Computed values

Compound; Symmetry; Case; Functional; Remark; Defect formation enthalpy ΔHf [eV]
TiSiC₂; #156; neutral C-site vacancy (VC) (next to 1 Si and 3 Ti), 36 atoms per supercell, pure elements as reference; PET-OMat-S+D3(BJ) (machine-learned potential); -; 0.2
TiNi₅; #216; neutral Ni-site vacancy (VNi) (6-fold site), Ni-rich environment, 24 atoms per supercell; r2SCAN meta-GGA; -; 1.4
NaCl-type protactinium nitride; -; neutral H interstitial defect (Hᵢ), Pa-rich environment, 32 atoms per supercell; r2SCAN meta-GGA; -; 0.6
silicon diselenide (SiSe₂); #72; neutral Se antisite on the Si site (SeSi), Si-rich environment, 36 atoms per supercell; PBE+D3(BJ); -; 3.2
Ta3Ge2Si4; C2; neutral Ge-on-Si antisite (next to 2 Ge, 7 Si and 5 Ta), 27-atom cell, from the pure elements; MACE-MPA-0 (machine-learned potential); -; 0.4
perovskite-type ScRh₃B; -; neutral Sc-site vacancy (VSc), 40 atoms per supercell, pure elements as reference; rSCAN; doubtful: it includes the strain energy of another functional's geometry; 6.1
Hf₅ZrTiN₇; #8; neutral N-site vacancy (VN) (site 7 of 7), 42 atoms per supercell, pure elements as reference; GGA-PBE; -; 2.6
SnGe2SSe2; P3m1; neutral Sn-on-Ge antisite (next to 3 S and 3 Se), 24-atom cell, from the pure elements; GGA-PBEsol; -; -0.3
HfTiNb2N4; Pmm2; neutral Ti vacancy, 32-atom cell, from the pure elements; PET-OMat-S (machine-learned potential); -; 3.6
HgZnSe₂; #156; neutral Zn-site vacancy (VZn) (site 3 of 3), 36 atoms per supercell, pure elements as reference; PW91; doubtful: it includes the strain energy of another functional's geometry; 2.6
ZrSi₅N₈; #82; neutral N-site vacancy (VN) (next to 3 Si), 28 atoms per supercell, pure elements as reference; vdW-DF-cx; doubtful: it includes the strain energy of another functional's geometry; 5.2
La2O3; P-3m1; neutral O vacancy (4-fold site), under -1% of biaxial strain in the (0001) plane, 30-atom cell, La-rich; PET-OMat-S (machine-learned potential); -; 0.7
L11 PtCu; R-3m; neutral Pt-on-Cu antisite, 32-atom cell, Pt-rich; MACE-MPA-0 (machine-learned potential); -; -0.1
Hf₂Zr₂N₃; #160; neutral Hf-site vacancy (VHf) (3-fold site), -0.8% biaxial strain in the (0001) plane of the ordered structure, 28-atom supercell, referenced to the pure elements; GGA-PBE; -; 2.6
SnSi₃; #115; neutral Sn antisite on the Si site (SnSi) (next to 4 Si), Si-rich environment, 32 atoms per supercell; MACE-MPA-0 (machine-learned potential); -; -0.3
BiIn₂GaO₆; #146; neutral Bi antisite on the In site (BiIn) (site 1 of 2), 30 atoms per supercell, pure elements as reference; GGA-PBE; -; 1.2
SiC₇; #111; neutral Si-site vacancy (VSi), C-rich chemical potentials, 32 atoms per supercell, biaxial ε∥ = -1% in (001); MS2; doubtful: it includes the strain energy of another functional's geometry; 8.0
In₃GaAl₂P₆; #115; neutral In antisite on the Al site (InAl), 24 atoms per supercell, pure elements as reference; GGA-PBE; -; 0.8
copper (Cu); -; neutral N interstitial defect (Nᵢ), 27 atoms per supercell, pure elements as reference; PET-MAD-S 1.6 (machine-learned potential); -; 2.0
tantalum nitride (TaN); #187; neutral N-site vacancy (VN), N-rich chemical potentials, 36 atoms per supercell, biaxial ε∥ = -2.4% in (0001); SevenNet-0 (machine-learned potential); -; 3.3
ZrTiC₂; #123; neutral Zr antisite on the Ti site (ZrTi), 32 atoms per supercell, pure elements as reference; r2SCAN meta-GGA; doubtful: it includes the strain energy of another functional's geometry; -0.3
NbMoSe₄; #187; neutral Se-site vacancy (VSe) (next to 3 Nb), 24 atoms per supercell, pure elements as reference; PBE+D3(BJ); -; 2.6
V13Ni3; P4/mmm; neutral Ni vacancy (site 2 of 3), 32-atom cell, Ni-rich; GGA-PBEsol; -; 2.3
PdPtCd₄Zn₂; #25; neutral Cd-site vacancy (VCd) (site 1 of 4), 32 atoms per supercell, pure elements as reference; GGA-PBE; -; 0.7
tungsten disilicide (WSi₂); #71; neutral C interstitial defect (Cᵢ), Si-rich chemical potentials, 27 atoms per supercell, biaxial ε∥ = -0.5% in (100); GGA-PBEsol; -; 4.7
spinel CdIn2O4; Fd-3m; neutral Cd vacancy, 28-atom cell, from the pure elements; SevenNet-l3i5 (machine-learned potential); -; 5.1
VNb₂TaO₈; #35; neutral Nb-site vacancy (v_{Nb}) (site 2 of 2), 24 atoms per supercell, pure elements as reference; r2SCAN meta-GGA; -; 4.2
HfZrNi₂Sn₂; #160; neutral Ni antisite on the Sn site (NiSn) (site 1 of 2), 24 atoms per supercell, pure elements as reference; MACE-MPA-0 (machine-learned potential); -; 2.5
WMoS₃Se; #156; neutral Mo-site vacancy (VMo), 24 atoms per supercell, pure elements as reference; PBE+D3(BJ); -; 6.9
PbAl₂SnO₆; #146; neutral Al-site vacancy (VAl) (site 2 of 2), 40 atoms per supercell, pure elements as reference; SevenNet-0 (machine-learned potential); -; 6.7
SnGe₃; #31; neutral Sn interstitial (Snᵢ), Sn-rich environment, 32 atoms per supercell; PET-OMAD-S (machine-learned potential); -; 2.0
Ga₄TeSeS₂; #156; neutral Se-site vacancy (VSe), 32 atoms per supercell, pure elements as reference; optB88-vdW; doubtful: it includes the strain energy of another functional's geometry; 2.6